Relaxed structures from a DFT study of Mn on Al's site at the 1/2⟨110⟩ 60° dislocation in Al (Fm-3m)

They can include metastable forms and reference structures, such as a clean host or a free molecule. Learned potentials proposed many of the starting structures, and made any amorphous part.

The defect in the dipole's cell (Al629Mn, net moment 0.9 μB), relaxed in PBEsol with the first 423 atoms held:
630
Lattice="43.3893 0 -0.7098 1.2841 27.7781 0.7352 0 0 8.5178" pbc="T T T"
Al 42.283 10.453 -0.291
Al 39.009 12.646 -0.262
Al 30.989 0.85 -0.162
Al 27.617 3.15 -0.191
Al 22.583 3.271 -0.233
Al 24.313 5.518 -0.17
Al 40.767 8.048 -0.192
Al 37.442 10.248 -0.186
Al 34.174 12.468 -0.155
Al 36.067 0.99 -0.058
Al 32.639 3.179 -0.118
Al 37.671 3.33 -0.068
Al 29.294 5.449 -0.14
Al 34.268 5.519 -0.109
Al 39.254 5.678 -0.104
Al 26.018 7.792 -0.125
Al 30.944 7.769 -0.119
Al 21.109 7.94 -0.125
Al 35.867 7.873 -0.133
Al 32.569 10.109 -0.125
Al 41.154 1.187 -0.003
Al 42.734 3.523 -0.03
Al 2.209 8.272 0.344
Al 3.698 10.674 0.251
Al 0.896 5.864 0.652
Al 35.736 26.431 0.666
Al 2.873 1.386 0.794
Al 4.491 3.717 0.83
Al 37.713 21.954 0.808
Al 39.265 24.295 0.781
Al 44.328 24.488 0.819
Al 40.845 26.63 0.753
Al 41.233 19.77 0.943
Al 42.745 22.14 0.854
Al 8.019 1.49 0.991
Al 42.991 15.171 1.014
Al 39.718 17.365 1.043
Al 13.153 1.408 1.09
Al 9.747 3.768 1.118
Al 6.125 5.994 1.135
Al 41.42 12.756 1.096
Al 38.171 14.949 1.142
Al 36.403 19.545 1.119
Al 25.104 3.194 1.203
Al 20.053 3.373 1.179
Al 14.944 3.61 1.175
Al 21.814 5.596 1.242
Al 43.195 8.152 1.166
Al 39.868 10.345 1.187
Al 36.594 12.546 1.214
Al 33.527 0.907 1.316
Al 30.129 3.143 1.265
Al 35.153 3.246 1.332
Al 26.805 5.466 1.262
Al 31.78 5.468 1.298
Al 36.758 5.592 1.316
Al 16.768 5.804 1.251
Al 41.759 5.77 1.322
Al 11.492 6.012 1.274
Al 28.48 7.762 1.299
Al 33.406 7.808 1.298
Al 23.559 7.853 1.292
Al 18.676 8.045 1.302
Al 38.322 7.954 1.264
Al 13.914 8.303 1.338
Al 35.008 10.167 1.269
Al 38.609 1.086 1.392
Al 40.196 3.424 1.367
Al 9.278 8.399 1.398
Al 15.6 10.571 1.396
Al 10.841 10.766 1.463
Al 12.485 13.056 1.479
Al 9.285 15.421 1.545
Al 2.543 26.828 1.519
Al 4.59 8.361 1.597
Al 6.091 10.733 1.584
Al 7.673 13.087 1.55
Al 4.438 15.35 1.617
Al 1.169 17.57 1.647
Al 6.042 17.709 1.586
Al 10.927 17.733 1.557
Al 2.744 19.945 1.594
Al 12.593 20.028 1.586
Al 7.667 20.05 1.58
Al 4.342 22.299 1.57
Al 9.317 22.37 1.6
Al 5.97 24.639 1.578
Al 7.621 26.969 1.622
Al 2.851 12.971 1.67
Al 10.992 24.67 1.651
Al 12.698 26.944 1.728
Al 1.298 10.569 1.763
Al 1.9 3.621 2.147
Al 38.295 26.529 2.14
Al 0.314 1.288 2.159
Al 3.465 5.945 2.217
Al 36.709 24.197 2.152
Al 41.802 24.394 2.223
Al 43.389 26.731 2.198
Al 5.437 1.463 2.298
Al 43.678 19.864 2.326
Al 40.24 22.048 2.268
Al 7.12 3.751 2.441
Al 43.83 12.869 2.449
Al 42.132 17.473 2.403
Al 38.805 19.665 2.425
Al 15.714 1.298 2.523
Al 10.59 1.477 2.476
Al 42.283 10.453 2.548
Al 40.58 15.061 2.495
Al 37.313 17.248 2.538
Al 27.617 3.15 2.649
Al 22.583 3.271 2.606
Al 17.508 3.488 2.596
Al 12.357 3.721 2.583
Al 40.767 8.048 2.648
Al 39.009 12.646 2.577
Al 35.76 14.847 2.631
Al 30.989 0.85 2.677
Al 32.639 3.179 2.722
Al 29.294 5.449 2.7
Al 24.312 5.518 2.669
Al 34.268 5.519 2.73
Al 19.304 5.694 2.663
Al 39.254 5.678 2.736
Al 14.176 5.92 2.684
Al 8.78 6.023 2.666
Al 26.018 7.792 2.714
Al 30.943 7.769 2.72
Al 21.109 7.94 2.714
Al 35.867 7.873 2.706
Al 16.274 8.166 2.736
Al 32.569 10.109 2.714
Al 37.442 10.248 2.653
Al 34.174 12.468 2.684
Al 36.067 0.99 2.781
Al 41.154 1.187 2.837
Al 37.671 3.33 2.771
Al 42.734 3.523 2.809
Al 11.592 8.408 2.785
Al 13.221 10.698 2.846
Al 6.946 8.365 2.88
Al 8.466 10.761 2.934
Al 14.886 12.964 2.875
Al 10.078 13.096 2.929
Al 11.711 15.399 2.942
Al 5.264 13.044 3.023
Al 6.861 15.402 2.995
Al 3.602 17.651 3.031
Al 8.484 17.739 2.988
Al 13.367 17.689 2.969
Al 5.204 20.01 3.003
Al 10.131 20.057 3.002
Al 1.852 22.226 2.984
Al 6.83 22.35 3.002
Al 11.806 22.353 3.037
Al 3.457 24.572 2.968
Al 8.481 24.676 3.034
Al 5.082 26.911 2.983
Al 3.698 10.674 3.091
Al 2.017 15.271 3.087
Al 13.506 24.626 3.097
Al 10.161 26.978 3.105
Al 2.209 8.272 3.184
Al 15.237 26.868 3.173
Al 0.896 5.864 3.491
Al 35.736 26.431 3.505
Al 2.873 1.386 3.633
Al 37.713 21.954 3.647
Al 39.265 24.295 3.62
Al 40.845 26.63 3.592
Al 4.491 3.717 3.669
Al 42.745 22.14 3.694
Al 44.328 24.488 3.658
Al 8.019 1.49 3.83
Al 41.233 19.77 3.782
Al 13.153 1.408 3.929
Al 41.42 12.756 3.935
Al 42.991 15.171 3.853
Al 39.718 17.365 3.882
Al 25.104 3.194 4.042
Al 20.053 3.373 4.018
Al 14.944 3.61 4.014
Al 9.747 3.768 3.958
Al 6.125 5.994 3.974
Al 43.195 8.152 4.005
Al 39.868 10.345 4.027
Al 38.171 14.949 3.981
Al 36.403 19.545 3.958
Al 30.129 3.143 4.105
Al 26.805 5.466 4.102
Al 31.78 5.468 4.137
Al 21.814 5.596 4.082
Al 16.768 5.804 4.09
Al 11.492 6.012 4.114
Al 28.48 7.762 4.138
Al 33.406 7.808 4.137
Al 23.559 7.853 4.131
Al 18.676 8.045 4.142
Al 38.322 7.954 4.104
Al 35.008 10.167 4.108
Al 36.594 12.546 4.053
Al 33.527 0.907 4.155
Al 38.609 1.086 4.231
Al 35.153 3.246 4.171
Al 40.196 3.424 4.206
Al 36.758 5.592 4.155
Al 41.759 5.77 4.161
Al 13.914 8.303 4.177
Al 9.278 8.399 4.238
Al 15.6 10.571 4.235
Al 10.841 10.766 4.302
Al 12.485 13.056 4.318
Al 4.59 8.361 4.436
Al 6.091 10.733 4.423
Al 7.673 13.087 4.389
Al 9.285 15.421 4.384
Al 6.042 17.709 4.425
Al 10.927 17.733 4.397
Al 2.744 19.945 4.433
Al 12.593 20.028 4.425
Al 7.667 20.05 4.419
Al 4.342 22.299 4.409
Al 9.317 22.37 4.44
Al 5.97 24.639 4.417
Al 2.543 26.828 4.358
Al 2.851 12.971 4.509
Al 4.438 15.35 4.456
Al 1.169 17.57 4.487
Al 10.992 24.67 4.49
Al 7.621 26.969 4.461
Al 1.298 10.569 4.602
Al 12.698 26.944 4.567
Al 0.314 1.288 4.998
Al 1.9 3.621 4.986
Al 36.709 24.197 4.991
Al 38.295 26.529 4.98
Al 43.389 26.731 5.037
Al 5.437 1.463 5.137
Al 3.465 5.945 5.056
Al 40.24 22.048 5.107
Al 41.802 24.394 5.062
Al 42.132 17.473 5.243
Al 43.678 19.864 5.165
Al 10.59 1.477 5.316
Al 7.12 3.751 5.281
Al 43.83 12.869 5.289
Al 40.58 15.061 5.334
Al 38.805 19.665 5.265
Al 15.714 1.298 5.362
Al 22.583 3.271 5.445
Al 17.508 3.488 5.436
Al 12.357 3.721 5.422
Al 42.283 10.453 5.387
Al 39.009 12.646 5.417
Al 37.313 17.248 5.377
Al 30.989 0.85 5.516
Al 27.617 3.15 5.488
Al 29.294 5.449 5.539
Al 24.312 5.518 5.508
Al 19.304 5.694 5.502
Al 14.176 5.92 5.523
Al 8.78 6.023 5.506
Al 35.867 7.873 5.545
Al 40.767 8.048 5.487
Al 37.442 10.248 5.493
Al 34.174 12.468 5.523
Al 35.76 14.847 5.471
Al 36.067 0.99 5.62
Al 32.639 3.179 5.561
Al 37.671 3.33 5.61
Al 42.734 3.523 5.648
Al 34.268 5.519 5.57
Al 39.254 5.678 5.575
Al 26.018 7.792 5.553
Al 30.944 7.769 5.56
Al 21.109 7.94 5.553
Al 16.274 8.166 5.576
Al 11.592 8.408 5.624
Al 32.569 10.109 5.554
Al 41.154 1.187 5.676
Al 6.946 8.365 5.72
Al 13.221 10.698 5.685
Al 14.886 12.964 5.714
Al 8.466 10.761 5.773
Al 10.078 13.096 5.768
Al 6.861 15.402 5.835
Al 11.711 15.399 5.781
Al 8.484 17.739 5.827
Al 13.367 17.689 5.809
Al 5.204 20.01 5.842
Al 10.131 20.057 5.841
Al 1.852 22.226 5.823
Al 6.83 22.35 5.841
Al 3.457 24.572 5.807
Al 5.082 26.911 5.823
Al 3.698 10.674 5.93
Al 5.264 13.044 5.863
Al 2.017 15.271 5.926
Al 3.602 17.651 5.871
Al 11.806 22.353 5.877
Al 13.506 24.626 5.936
Al 8.481 24.676 5.873
Al 10.161 26.978 5.945
Al 2.209 8.272 6.023
Al 15.237 26.868 6.012
Al 0.896 5.864 6.33
Al 35.736 26.431 6.344
Al 40.845 26.63 6.432
Al 2.873 1.386 6.472
Al 4.491 3.717 6.508
Al 37.713 21.954 6.486
Al 42.745 22.14 6.533
Al 39.265 24.295 6.459
Al 44.328 24.488 6.497
Al 41.233 19.77 6.622
Al 8.019 1.49 6.669
Al 42.991 15.171 6.692
Al 39.718 17.365 6.722
Al 13.153 1.408 6.769
Al 9.747 3.768 6.797
Al 6.125 5.994 6.814
Al 43.195 8.152 6.845
Al 41.42 12.756 6.775
Al 38.171 14.949 6.82
Al 36.403 19.545 6.797
Al 30.129 3.143 6.944
Al 25.104 3.194 6.882
Al 20.053 3.373 6.858
Al 14.944 3.61 6.853
Al 26.805 5.466 6.941
Al 21.814 5.596 6.921
Al 16.768 5.804 6.929
Al 38.322 7.954 6.943
Al 35.008 10.167 6.948
Al 39.868 10.345 6.866
Al 36.594 12.546 6.893
Al 33.527 0.907 6.995
Al 35.153 3.246 7.01
Al 40.196 3.424 7.046
Al 31.78 5.468 6.976
Al 36.758 5.592 6.995
Al 41.759 5.77 7
Al 11.493 6.012 6.953
Al 28.48 7.762 6.977
Al 33.406 7.808 6.976
Al 23.559 7.853 6.971
Al 18.676 8.045 6.981
Al 13.914 8.303 7.016
Al 38.609 1.086 7.071
Al 9.278 8.399 7.077
Al 15.6 10.571 7.074
Al 10.841 10.766 7.142
Al 7.673 13.087 7.228
Al 12.485 13.056 7.157
Al 9.285 15.421 7.223
Al 10.927 17.733 7.236
Al 4.342 22.299 7.248
Al 2.543 26.828 7.197
Al 4.59 8.361 7.275
Al 6.091 10.733 7.262
Al 2.851 12.971 7.348
Al 4.438 15.35 7.295
Al 1.169 17.57 7.326
Al 6.042 17.709 7.265
Al 2.744 19.945 7.273
Al 12.593 20.028 7.264
Al 7.667 20.05 7.258
Al 9.317 22.37 7.279
Al 5.97 24.639 7.256
Al 10.992 24.67 7.33
Al 7.621 26.969 7.301
Al 1.298 10.569 7.442
Al 12.698 26.944 7.406
Al 0.314 1.288 7.838
Al 1.9 3.621 7.826
Al 36.709 24.197 7.831
Al 38.295 26.529 7.819
Al 3.465 5.945 7.895
Al 40.24 22.048 7.947
Al 41.802 24.394 7.901
Al 43.389 26.731 7.876
Al 5.437 1.463 7.977
Al 43.678 19.864 8.005
Al 7.12 3.751 8.12
Al 43.83 12.869 8.128
Al 42.132 17.473 8.082
Al 38.805 19.665 8.104
Al 15.714 1.298 8.202
Al 10.59 1.477 8.155
Al 40.58 15.061 8.174
Al 37.313 17.248 8.217
Al 17.508 3.488 8.275
Al 12.357 3.721 8.262
Al 19.304 5.694 8.341
Al 8.78 6.023 8.345
Al 35.76 14.847 8.31
Al 14.176 5.92 8.362
Al 16.274 8.166 8.415
Al 11.592 8.408 8.464
Al 13.221 10.698 8.524
Al 6.946 8.365 8.559
Al 8.466 10.761 8.613
Al 14.886 12.964 8.553
Al 10.078 13.096 8.607
Al 11.711 15.399 8.621
Al 13.367 17.689 8.648
Al 3.457 24.572 8.647
Al 5.264 13.044 8.702
Al 6.861 15.402 8.674
Al 3.602 17.651 8.71
Al 8.484 17.739 8.667
Al 5.204 20.01 8.681
Al 10.131 20.057 8.68
Al 1.852 22.226 8.663
Al 6.83 22.35 8.681
Al 11.806 22.353 8.716
Al 8.481 24.676 8.713
Al 5.082 26.911 8.662
Al 2.017 15.271 8.766
Al 13.506 24.626 8.776
Al 10.161 26.978 8.784
Al 15.237 26.868 8.852
Al 25.906 0.868 -0.26
Al 20.841 1.042 -0.301
Al 27.686 10.087 -0.096
Al 22.815 10.209 -0.081
Al 29.322 12.408 -0.083
Al 30.939 14.739 -0.089
Al 24.483 12.507 -0.043
Al 26.124 14.797 -0.017
Al 29.249 19.459 0.069
Al 27.331 21.849 0.192
Al 23.717 24.099 0.294
Al 32.52 21.824 0.37
Al 28.941 24.09 0.375
Al 25.468 26.366 0.375
Al 30.615 26.346 0.491
Al 34.13 24.105 0.64
Al 23.379 0.941 1.129
Al 18.284 1.171 1.109
Al 28.442 0.841 1.203
Al 34.905 17.148 1.206
Al 25.244 10.133 1.328
Al 30.127 10.085 1.313
Al 31.748 12.422 1.304
Al 33.345 14.781 1.277
Al 20.394 10.317 1.351
Al 26.897 12.428 1.356
Al 22.077 12.589 1.391
Al 17.279 12.844 1.433
Al 28.534 14.733 1.369
Al 23.724 14.895 1.424
Al 30.128 17.073 1.36
Al 25.36 17.182 1.406
Al 26.861 19.478 1.443
Al 31.617 19.457 1.42
Al 18.937 15.121 1.466
Al 14.13 15.335 1.505
Al 20.637 17.396 1.51
Al 15.801 17.614 1.539
Al 22.41 19.653 1.49
Al 24.547 21.697 1.52
Al 17.515 19.884 1.584
Al 19.311 22.134 1.64
Al 14.302 22.304 1.632
Al 29.914 21.816 1.671
Al 26.271 24.043 1.712
Al 21.126 24.318 1.708
Al 16.032 24.55 1.694
Al 28.019 26.336 1.836
Al 22.929 26.481 1.778
Al 17.794 26.761 1.767
Al 31.526 24.085 1.9
Al 33.185 26.364 2.01
Al 35.15 21.87 2.099
Al 20.843 1.039 2.538
Al 25.91 0.87 2.579
Al 27.683 10.093 2.743
Al 30.93 14.745 2.75
Al 32.498 17.097 2.717
Al 34.001 19.457 2.695
Al 22.812 10.207 2.759
Al 17.987 10.435 2.79
Al 29.319 12.41 2.758
Al 24.481 12.486 2.79
Al 19.669 12.702 2.829
Al 26.121 14.777 2.81
Al 27.719 17.1 2.811
Al 21.316 14.956 2.869
Al 16.538 15.239 2.906
Al 22.972 17.191 2.921
Al 18.219 17.515 2.945
Al 24.636 19.395 2.877
Al 29.232 19.456 2.896
Al 19.964 19.781 2.986
Al 15.058 19.971 3.008
Al 27.221 21.798 3.028
Al 21.913 21.974 3.027
Al 16.807 22.225 3.06
Al 23.719 24.132 3.129
Al 18.577 24.444 3.12
Al 32.507 21.821 3.211
Al 28.898 24.062 3.207
Al 25.47 26.387 3.212
Al 20.363 26.628 3.192
Al 30.603 26.337 3.333
Al 34.131 24.103 3.479
Al 18.283 1.172 3.948
Al 28.447 0.843 4.043
Al 23.378 0.936 3.969
Al 34.905 17.148 4.046
Al 31.748 12.424 4.143
Al 33.342 14.781 4.114
Al 25.245 10.137 4.171
Al 30.126 10.085 4.151
Al 20.391 10.31 4.191
Al 26.897 12.436 4.196
Al 22.07 12.575 4.233
Al 28.519 14.754 4.207
Al 30.1 17.083 4.196
Al 17.278 12.841 4.273
Al 23.718 14.829 4.27
Al 18.932 15.111 4.31
Al 14.133 15.336 4.344
Al 25.354 17.112 4.301
Al 31.605 19.455 4.26
Al 20.603 17.374 4.351
Al 15.803 17.616 4.38
Al 26.899 19.429 4.361
Al 22.36 19.612 4.39
Al 17.523 19.885 4.424
Al 24.533 21.774 4.426
Al 29.868 21.8 4.505
Al 19.34 22.122 4.474
Al 14.301 22.305 4.47
Al 21.145 24.3 4.541
Al 16.034 24.55 4.533
Al 26.278 24.063 4.551
Al 22.93 26.471 4.623
Al 17.795 26.761 4.604
Al 31.516 24.073 4.736
Al 28.023 26.332 4.674
Al 33.18 26.36 4.849
Al 35.156 21.868 4.938
Al 25.909 0.869 5.417
Al 20.843 1.039 5.379
Al 32.497 17.095 5.548
Al 33.999 19.455 5.533
Al 27.683 10.092 5.582
Al 22.813 10.205 5.6
Al 17.987 10.436 5.63
Al 29.32 12.41 5.591
Al 24.482 12.478 5.639
Al 30.928 14.747 5.588
Al 19.669 12.703 5.675
Al 26.124 14.767 5.665
Al 21.316 14.956 5.71
Al 16.539 15.239 5.748
Al 27.715 17.095 5.695
Al 22.976 17.194 5.731
Al 18.221 17.516 5.791
Al 29.234 19.45 5.762
Al 19.965 19.782 5.844
Al 15.058 19.971 5.846
Al 24.63 19.421 5.868
Al 27.217 21.799 5.86
Al 21.901 21.978 5.885
Al 16.81 22.225 5.893
Al 32.515 21.823 6.045
Al 23.726 24.11 5.985
Al 18.574 24.448 5.955
Al 20.364 26.63 6.024
Al 28.892 24.054 6.052
Al 25.468 26.378 6.055
Al 30.601 26.333 6.17
Al 34.134 24.103 6.318
Al 23.38 0.937 6.811
Al 18.285 1.17 6.788
Al 28.442 0.838 6.881
Al 34.904 17.148 6.884
Al 25.245 10.129 7.012
Al 30.127 10.084 6.99
Al 20.395 10.316 7.032
Al 26.898 12.423 7.039
Al 31.748 12.423 6.981
Al 28.532 14.733 7.049
Al 33.344 14.781 6.954
Al 30.125 17.072 7.033
Al 22.077 12.583 7.076
Al 17.28 12.845 7.112
Al 23.726 14.885 7.112
Al 31.619 19.453 7.097
Al 18.939 15.122 7.153
Al 14.129 15.335 7.183
Al 25.36 17.179 7.193
Al 20.641 17.399 7.189
Al 15.801 17.614 7.221
Al 26.858 19.489 7.282
Al 22.408 19.675 7.299
Al 17.515 19.884 7.263
Al 24.555 21.696 7.34
Al 29.934 21.815 7.342
Al 19.31 22.137 7.312
Al 14.302 22.304 7.309
Al 26.265 24.035 7.395
Al 21.123 24.322 7.375
Al 16.032 24.551 7.371
Al 17.794 26.763 7.443
Al 28.016 26.331 7.511
Al 22.934 26.471 7.462
Al 31.537 24.086 7.573
Al 33.188 26.365 7.688
Al 35.153 21.869 7.776
Al 32.503 17.092 8.391
Al 34.003 19.456 8.372
Al 17.988 10.438 8.469
Al 19.674 12.715 8.512
Al 21.334 14.989 8.548
Al 27.779 17.06 8.505
Al 16.541 15.243 8.586
Al 23.024 17.319 8.586
Al 18.234 17.519 8.626
Mn 24.629 19.379 8.623
Al 19.963 19.793 8.675
Al 15.054 19.971 8.687
Al 21.826 22.028 8.726
Al 16.805 22.227 8.736
Al 18.562 24.455 8.797
Al 20.36 26.63 8.866
